Simulation summary

Within GFN1-xTB (tight binding), In5NP2As2 [R3m, #160] (biaxially strained by -0.8% in the (0001) plane) is found to have a volume of 24.7 Å3/atom.